First-principles data

Formula & Symmetry & Method & Maximum magnitude of the atomic-sphere moment μ(Ni) [Bohr magnetons] \\
\hline
Ag2NiAlF7 & Imma & HSE06 & 1.77 \\